Computed values

an isolated pair of neutral Cu atoms, lowest electronic state found by scalar-relativistic r²SCAN -> HOMO level at 0.6 Å separation -6.91 eV, HOMO level at 0.7 Å separation -6.86 eV, HOMO level at 0.8 Å separation -5.31 eV, HOMO level at 0.9 Å separation -5.25 eV, HOMO level at 1 Å separation -4.86 eV, HOMO level at 1.1 Å separation -4.00 eV
single gas-phase pair of neutral Se and In atoms, lowest-energy electronic state found by scalar-relativistic r²SCAN (remark: the basis may hold a barely bound electron too tightly) -> HOMO level at 0.4 Å separation -0.60 eV
single gas-phase pair of neutral Kr and Ag atoms, lowest-energy electronic state found by scalar-relativistic r²SCAN -> HOMO level at 1.3 Å separation -3.42 eV, HOMO level at 1.4 Å separation -3.50 eV, HOMO level at 1.5 Å separation -3.56 eV, HOMO level at 1.6 Å separation -3.60 eV, HOMO level at 1.8 Å separation -3.68 eV, HOMO level at 2 Å separation -3.79 eV
an isolated pair of neutral Ar and V atoms, lowest electronic state found by scalar-relativistic r²SCAN -> HOMO level at 0.5 Å separation -4.92 eV, HOMO level at 0.6 Å separation -6.05 eV, HOMO level at 0.7 Å separation -5.25 eV, HOMO level at 0.8 Å separation -4.85 eV, HOMO level at 0.9 Å separation -4.29 eV, HOMO level at 1 Å separation -4.32 eV